Calculated properties

vacancy-compensated Er-doped Pca2₁ ZrO₂, Er on 6.25% of cation sites and vacancies on 1.56% of O sites ((111) film at 0% biaxial strain, one quasi-random Zr30Er2O63 cell) was studied in r2SCAN meta-GGA (remark: not checked against measurements; 4f levels left out), where its calculated band gap (counting any defect levels) equals 3.8 eV. Within HSE06 on r2SCAN+rVV10 geometries, scandium-doped wurtzite AlN (33.3% of cation sites) (stress-free, one quasi-random Al32Sc16N48 cell, lowest unconstrained path found for polarization reversal in 48 formula units) is found to have a calculated band gap (at the transition state) of 4.0 eV. polar orthorhombic (Pca21) Hf0.5Zr0.5O2 with Ti on 6.25% of the cation sites ((001) film at -1% biaxial strain, one quasi-random Hf15Zr15Ti2O64 cell, lowest unconstrained path found for polarization reversal in 32 formula units) was studied in HSE06 on r2SCAN+rVV10 geometries, where its calculated band gap (at the transition state) equals 4.7 eV. La-doped m-HfO₂ (space group P21/c), 6.25 cat.% La, with 1.56% compensating and 1.56% uncompensated vacancies on the O sites (stress-free, one quasi-random Hf30La2O62 cell) was studied in HSE06 hybrid DFT (remark: not checked against measurements), where its calculated band gap (counting any defect levels) equals 1.4 eV. Within HSE06 on r2SCAN+rVV10 geometries, polar orthorhombic (Pca21) HfO2 with Ba on 3.12% of the cation sites and compensating vacancies on 1.56% of the O sites ((111) film at +2% biaxial strain, one quasi-random Hf31BaO63 cell, uniform polarization reversal with oxygen crossing the cation planes, through Pbcm) is found to have a calculated band gap (at the transition state) of 5.1 eV. HfO₂:Al (12.5 cat%) in the monoclinic P21/c phase with compensating V_O on 3.12% of sites (clamped to the polar phase's (001) plane at +2% biaxial strain, in its own lowest orientation, one quasi-random Hf28Al4O62 cell) was studied in HSE06 on r2SCAN+rVV10 geometries (remark: not checked against measurements), where its calculated band gap (counting any defect levels) equals 5.3 eV. Within r2SCAN+rVV10, the (101) boundary between two Pca21 Hf₀.₅Zr₀.₅O₂ domains whose polarizations differ by 90° and meet head to tail (a twin that exchanges a and c, by the operation (c,b,a), cations ordered in planes that alternate along b) (remark: not checked against measurements) is found to have a calculated band gap (of a single domain, on the supercell's k-mesh) of 4.6 eV, a calculated band gap (with the walls, on the supercell's k-mesh) of 4.5 eV, a ΔE_v (relative to single domain) of 0.02 eV, a CBM relative to the single-domain CBM of -0.04 eV and a size of the potential step across the wall of 0.21 eV. Within HSE06 on r2SCAN+rVV10 geometries, B-substituted Al₀.₇₅Sc₀.₂₅N in the layered hexagonal phase, kept flat, with B at 8.33% cation-site occupancy (clamped to the wurtzite phase's (0001) plane at +1% biaxial strain, one quasi-random Al32Sc12B4N48 cell) (remark: this method missed its lab check) is found to have a calculated band gap (counting any defect levels) of 2.9 eV. perovskite-phase SrTiO₃ with La occupying 1 of the Sr sites and Al occupying 1 of the Ti sites in 4 formula units (lowest arrangement found, (001) film clamped to the lattice of SrVO3, space group P2) was studied in DD-PBE0 on r2SCAN+rVV10 geometries (remark: not checked against measurements; for one orientation of the dopants), where its calculated band gap equals 3.6 eV. Within r2SCAN meta-GGA, wurtzite-structure GaN containing 16.7 at.% zinc and 16.7 at.% hafnium relative to total cations ((0001) film at +2% biaxial strain, one quasi-random Ga32Zn8Hf8N48 cell) (remark: the same calculation in HSE06 missed its lab check) is found to have a calculated band gap (counting any defect levels) of 1.6 eV. an anatase-phase TiO₂/ZrO₂ superlattice with (001) interfaces (1 and 1 cation planes in turn, stress-free, space group C2) was studied in HSE06 on r2SCAN+rVV10 geometries (remark: not checked against measurements), where its calculated band gap equals 4.1 eV. Within HSE06 on r2SCAN+rVV10 geometries, antipolar orthorhombic HfO₂ (space group Pbca) in which aluminum and scandium substitute for 3.12% and 3.12% of the cations, respectively, and 1.56% of the oxygen sites are left empty to compensate (stress-free, one quasi-random Hf30AlScO63 cell) (remark: not checked against measurements) is found to have a calculated band gap (counting any defect levels) of 5.5 eV. Pbcn-phase HfO₂ with In and Ta substituting 3.12% and 3.12% of the cations, respectively (stress-free, one quasi-random Hf30InTaO64 cell) was studied in HSE06 on r2SCAN+rVV10 geometries (remark: not checked against measurements), where its calculated band gap (counting any defect levels) equals 6.0 eV. a tetragonal (P42/nmc) HfO₂ supercell with 6.25 Y atoms per 100 cation sites and 1.56 compensating vacancies per 100 O sites, with the dopants filling consecutive cation planes stacked along [001] of the polar phase (stress-free, Hf30Y2O63 cell) was studied in DFT (PBEsol) (remark: not checked against measurements), where its calculated band gap (counting any defect levels) equals 4.4 eV. polar o-HfO₂ co-doped with cation-site Nb (12.5%) and anion-site N (6.25%) (stress-free, one quasi-random Hf28Nb4O60N4 cell, uniform polarization reversal with oxygen crossing the cation planes, through Pbcm) was studied in HSE06 on r2SCAN+rVV10 geometries, where its calculated band gap (at the transition state) equals 4.0 eV. polar orthorhombic (Pca21) ZrO2 with La on 6.25% of the cation sites and Nb on 6.25% of the cation sites ((001) film at 0% biaxial strain, one quasi-random Zr28La2Nb2O64 cell) was studied in HSE06 on r2SCAN+rVV10 geometries (remark: not checked against measurements), where its calculated band gap (counting any defect levels) equals 4.6 eV. the 4-layer hexagonal (4H) form of CaSnO₃ (stress-free, space group P31c) was studied in HSE06 on r2SCAN+rVV10 geometries (remark: not checked against measurements; the 4H hexagonal cell's phonons weren't tested), where its calculated band gap equals 4.2 eV. Within HSE06 on r2SCAN+rVV10 geometries, zinc and molybdenum co-doped zinc blende AlN, 6.25 at.% Zn and 2.08 at.% Mo on the cation sublattice (stress-free, one quasi-random Al44Zn3MoN48 cell) (remark: this method missed its lab check) is found to have a calculated band gap (counting any defect levels) of 2.4 eV. vacancy-compensated Al-doped Pca2₁ HfO₂, Al on 6.25% of cation sites and vacancies on 1.56% of O sites ((111) film at 0% biaxial strain, one quasi-random Hf30Al2O63 cell, uniform polarization reversal with oxygen crossing the cation planes, through Pbcm) was studied in HSE06 on r2SCAN+rVV10 geometries, where its calculated band gap (at the transition state) equals 5.2 eV. zinc blende AlN doped with 16.7% Er on the cation sites (stress-free, one quasi-random Al40Er8N48 cell) was studied in HSE06 on r2SCAN+rVV10 geometries (remark: this method missed its lab check; 4f levels left out), where its calculated band gap (counting any defect levels) equals 4.1 eV. layered hexagonal (held flat) AlN with La on 8.33% of the cation sites (clamped to the wurtzite phase's (0001) plane at +3% biaxial strain, one quasi-random Al44La4N48 cell) was studied in HSE06 on r2SCAN+rVV10 geometries (remark: this method missed its lab check), where its calculated band gap (counting any defect levels) equals 3.5 eV. Within HSE06 on r2SCAN+rVV10 geometries, wurtzite-type Al₀.₇₅Sc₀.₂₅N containing Ge at 6.25% of cation sites and charge-balancing cation vacancies at 2.08% of cation sites (stress-free, one quasi-random Al32Sc12Ge3N48 cell, lowest unconstrained path found for polarization reversal in 48 formula units) is found to have a calculated band gap (at the transition state) of 3.9 eV. TiO₂ (structure type: anatase) ((101) film at -2% biaxial strain, space group C2/m) was studied in DFT (PBEsol) (remark: not checked against measurements), where its calculated band gap equals 2.2 eV. Within r2SCAN meta-GGA, t-ZrO₂:Sr (P42/nmc) with 3.12% Sr on the cation sublattice and 1.56% charge-compensating V_O on the O sublattice (clamped to the polar phase's (111) plane at -2% biaxial strain, in its own lowest orientation, one quasi-random Zr31SrO63 cell) (remark: not checked against measurements; the tetragonal cell has distorted in this method) is found to have a calculated band gap (counting any defect levels) of 4.5 eV.